Computed values

When a (101) slab of Sr3SiO5 (#140) is calculated with r²SCAN, the ionization energy is 4.4 eV.
When TiV(PO4)2 (R3) is calculated with r²SCAN+U, the shear modulus of elasticity is 63 GPa and the elastic modulus is 165 GPa.
When the (311) surface of CaIn2O4 (Fd-3m) is calculated with r²SCAN, the surface energy σ is 1.3 J m-2.
When AsHS2 (#33) (gap: G0W0) is calculated with G0W0@r²SCAN, the theoretical G0W0 direct quasiparticle gap is 4.21 eV.